DFT results

Crystal; Space group; Case; Functional; Remark; Result
hydrolytic Si–N scission by the acid H3O⁺(aq) in a Si(OH)3-NH2 cluster representing silicon nitride; -; 6 extra explicit H2O, [etchant] = 1 M, associative pathway; LC-ωPBE-D3(BJ)/SMD//B3LYP-D4; "this method missed its lab check; the change with temperature is unreliable; ωB97M-V's Si-N barriers are far below those from measured etch rates"; "log₁₀(k_TST/s⁻¹) per bond (80 °C, [etchant] = 1 M) 8.3; log₁₀(k_TST/s⁻¹) per bond (160 °C, [etchant] = 1 M) 7.8"
H-adsorbed Cu(110) (θ = 22.3 H/nm², initially adsorbate-free surface); -; surface unit cell of 0.72 nm²; RPBE//r2SCAN+rVV10; r2SCAN+rVV10 missed its lab check on level shifts; "Φ 5.48 eV; change in work function from the unmodified surface 1.19 eV"
MeSO3H adsorbed on bare Co(0001); -; adsorbed as the whole molecule, 1.19 per square nanometre; r2SCAN+rVV10; "this method missed its lab check; at best metastable, as a reacted form is lower in r2SCAN+rVV10"; E_slab+ads − E_slab − E_ads,free -0.85 eV
baddeleyite-type HfO2; -; point defect Ta(i), at the global minimum of its migration energy profile; DFT-HSE06; "a rival form or path lies close; the supercell may bias an open shell's anisotropy; not checked against measurements"; "lowest diagonal component of the elastic dipole tensor in its principal axes, for charge state +2 and a Fermi level at the valence band edge (positive if it swells the crystal) 11.6 eV; intermediate principal value of the force dipole tensor (elastic dipole, positive for dilation of the crystal) in the +2 charge state, EF at the valence band top 23.4 eV; largest principal value of the elastic dipole tensor in charge state +2 with the Fermi level at the VBM (positive for lattice expansion) 24.6 eV"
In–As bond oxidation in In(OH)2(H2O)-AsH2 (InAs cluster model) by aqueous Br2; -; stepwise oxidation mechanism, 3 additional explicit waters, etchant concentration 1 mol/L; B3LYP-D4/C-PCM; "this method missed its lab check; another path, with a much lower barrier, may be taken instead; rough, as its top isn't a saddle; the metal has fewer neighbors than in many solids, so may react far more easily than its film; the metal may hold too few waters; ωB97M-V's barriers on metals are below measured ones"; Gibbs free energy at 25 °C of the upper point relative to the lower point (points taken from the ωB97M-V barrier) -3.4 kJ/mol
alpha-quartz SiO2; -; Sn(Si)-P(Si), charge state +1, C1 symmetry; DFT-r2SCAN; -; "⟨d(P–O)⟩ over 4 O neighbors of the defect P 1.533 Å; net spin magnetic moment 0 μB"
H-terminated Si(110) (apart from the reaction site); -; band of the symmetric Si-H stretch of SiH3 bonded to Ge (2 modes per cell) at the reacting site after the step Si2H6(g) → SiH3* + SiH3* (at two bonded surface atoms (bare Ge and bare Ge)), 1.3 nm² supercell; r2SCAN+rVV10; the product may have lower forms; "average bond length for the stretching mode 1.486 Å; axial component of the bond's Cartesian interatomic force constant 16.5 eV/Å²"
bare Ir(111); -; "Cl atom (in CH3Cl2Si; bonded to Si, and to Ir of the surface) of reacted SiMeCl3 (split into CH3Cl2Si (on Ir) and Cl (on Ir)), coverage 0.98 per nm²"; PBEsol ΔSCF on r2SCAN+rVV10 geometries; "not checked against measurements; other products may be lower"; core-level Cl 2p3/2 binding-energy shift (relative to Cl bonded to Si in gaseous SiMeCl3, after adding the adsorbate-free surface's work function) -1.79 eV
the gas-phase reaction Rh(C5Me5)(CO)2 → Rh(C5Me5)(CO) + CO; -; -; a collision-limit estimate on PBE0-D3(BJ); "not checked against measurements; a ground state's spin is unsure"; "log10 of the upper limit to the high-pressure-limit rate constant (s⁻¹) at 200 °C -7.8; log10 of the upper limit to the high-pressure-limit rate constant (s⁻¹) at 300 °C -3.3; log10 of the upper limit to the high-pressure-limit rate constant (s⁻¹) at 400 °C -0.1"
SnO2; P42/mnm; slip by [001] on (110), between atomic planes 0.75 Å apart; DFT-r2SCAN; -; magnitude of the slip displacement vector 3.201 Å
amorphous mixed oxide of indium, gallium and zinc in the atomic proportions 3:1:1; -; "In atom (neighbours O at 2.05, 2.12, 2.13, 2.15 and 2.35 Å; nearest metal In at 3.10 Å; 2.44 Å from the defect) at interstitial H (charge +1; as a hydroxyl; nearest metals In at 2.4 Å, In at 2.8 Å, Zn at 2.8 Å, In at 2.8 Å and In at 2.9 Å)"; r2SCAN ΔSCF; "not checked against measurements; a learned potential made the glass; without the cell's charged background, about 0.2 eV higher per unit of positive charge"; ΔEB(In 3d) with respect to the pristine-film In average 0.27 eV
Sb adatom defect on a suspended 1T-HfSe2 monolayer; -; -; r2SCAN+rVV10; "depends on the cell's size; such values missed their lab check"; "(0/-1) charge transition level above the VBM 1.08 eV; (0/-1) charge transition level below the CBM -0.13 eV; ε(0/-1) vs. vacuum -4.81 eV"
B4 ZnO; -; point defect Cr(Zn), q = +2, S = 1, approx. C3v; PBEsol on HSE06 geometries; -; "total spin population on the Cr atoms 1.78 electrons; total spin population on the O atoms 0.16 electrons; total spin population on the Zn atoms 0.06 electrons"
gas-phase reaction Al(CH3CH(CH3)O)(CH3)2 + B(OH)(OSiH3)2 → Al(OB(OSiH3)2)(CH3CH(CH3)O)(CH3) + CH4; -; "second reactant: a molecular model of boron's hydroxyl; surface modeled: silica"; PBE0-D3(BJ)//ωB97X-D3(BJ); not checked against measurements; enthalpy barrier at 298 K with respect to the free reactants on the singlet potential energy surface -21.1 kJ/mol
amorphous mixed oxide of indium, gallium and zinc in the atomic proportions 3:1:2; -; "Ga atom (bonded to 4 O; 2.90 Å from the defect) at an O vacancy holding one H (charge -1; as H on metal; the missing O was bonded to 2 In and 1 Ga; nearest metals Ga at 1.8 Å, In at 2.2 Å, In at 2.4 Å, Ga at 3.4 Å and Zn at 3.5 Å)"; LAK on r2SCAN geometries; "such values missed their lab check; a learned potential made the glass; it may ionize in a larger cell; metals trap two of the electrons, and in HSE06 such forms are almost never as stable as charge +1"; quadrupole interaction constant C_Q of the ⁷¹Ga nucleus -15.9 MHz
outward diffusion of H at the Ru(10-10) surface; -; 1.4 H atoms/nm², from its most stable site up to 2.15 Å deep to that on the surface, no tunneling; RPBE + harmonic transition-state theory on rescaled rev-vdW-DF2 geometries and vibrations; -; "log₁₀[k(200 °C)/s⁻¹] 11.3; log₁₀[k(300 °C)/s⁻¹] 11.6; log₁₀[k(400 °C)/s⁻¹] 11.8"
an isolated pair of neutral Ag and Lu atoms; -; lowest electronic state found, relative to the separate atoms; scalar-relativistic LDA; not checked against measurements; "V(r = 0.4 Å) 7506.6 eV; V(r = 0.45 Å) 5201.1 eV; V(r = 0.5 Å) 3648.9 eV; V(r = 0.6 Å) 1939.7 eV; V(r = 0.7 Å) 1100.3 eV; V(r = 0.8 Å) 638.0 eV"
3C-SiC; F-43m; point defect Cl(C), 3C phase, S = 1/2 center with net charge +2 e, local symmetry close to Td; r2SCAN on HSE06 geometries; the cell is far too small for this state; "total spin population on the C atoms 0.19 electrons; total spin population on the Cl atoms 0.01 electrons; total spin population on the Si atoms 0.80 electrons"
Ag on Ru's site in amorphous Ru80P20; -; mean over sites; RPBE on r2SCAN geometries; "not checked against measurements; a learned potential made the glass; sites were chosen for an easy hop of the host's atom"; "vacancy binding energy, Eb, with a neighbouring Ru vacancy (positive if attractive) 0.42 eV; energy barrier for hopping into an adjacent Ru vacancy 0.60 eV"
gaseous Hf(GeH3)Cl3⁻; -; doublet, anion of: trichloro(germyl)hafnium; ωB97X-D3(BJ); -; "Hirshfeld charge on Hf 0.33 e; Hirshfeld charge on the germyl ligand -0.41 e; lowest Hirshfeld partial charge on any Cl atom -0.33 e; most positive chlorine Hirshfeld atomic charge -0.30 e; Hirshfeld ρs(Hf) 0.81; Hirshfeld spin population on the germyl ligand 0.08"
SiO2 layer on the 4H-SiC(11-20) surface; -; model's 2 C atoms bonded to three Si and one H in the 4H-SiC in a stack; PBEsol on HSE06 geometries; "atoms' shifts narrowly missed their lab check; one small model of the interface"; "mean initial-state C 1s binding-energy shift (relative to the mean line inside the 4H-SiC) -0.32 eV; lowest initial-state C 1s binding-energy shift (relative to the mean line inside the 4H-SiC) -0.53 eV; highest initial-state C 1s binding-energy shift (relative to the mean line inside the 4H-SiC) -0.11 eV"
Sc-doped, O-deficient Pca2_1 HfO2 with Sc on 6.25% of cation sites and O vacancies on 1.56% (charge-compensating) plus 1.56% (uncompensated) of the O sites; -; σ = 0, Hf30Sc2O62 SQS (one configuration), homogeneous P reversal through P4_2/nmc; HSE06 on r2SCAN+rVV10 geometries; not checked against measurements; polarisation switching barrier 65.9 meV per formula unit
the aqueous cleavage of the Si-N bond of Si(OSiH3)2(OH)-NHSiH3 (a cluster model of silicon oxynitride) by HF2⁻; -; 3 further explicit waters, etchant at 1 mol/L, associative path; ωB97M-V/C-PCM//B3LYP-D4; "this method missed its lab check; a lower path may exist; ωB97M-V's Si-N barriers are far below those from measured etch rates"; "Gibbs free energy barrier at 25 °C (largest rise from the reactants or any preceding minimum) 65.0 kJ/mol; log₁₀(k_TST/s⁻¹) per bond (25 °C, [etchant] = 1 M) 1.4"
amorphous mixed oxide of indium, gallium and zinc in the atomic proportions 4:2:3; -; "O atom (of a hydroxyl; neighbours Zn at 2.02 Å (which has 5 O), Zn at 2.03 Å (4 O), In at 2.45 Å (6 O); H at 0.973 Å; 0.97 Å from the defect) at interstitial H (charge +1; as a hydroxyl; nearest metals Zn at 2.4 Å, In at 2.5 Å, Zn at 2.5 Å, In at 2.6 Å and In at 2.6 Å), broadening = 1 eV, energy calibrated to expt. ZnO peak"; r2SCAN with half a core hole; "such values missed their lab check; a learned potential made the glass"; "O K-edge XANES onset energy at σ = 0.25 Mb 533.61 eV; center of mass of the O K-edge XAS spectrum between 528 and 548 eV 539.93 eV; E_peak (O K-edge XAS, peak 1 of 2) 536.0 eV; position of the 2nd of 2 oxygen K-edge absorption peaks 538.0 eV"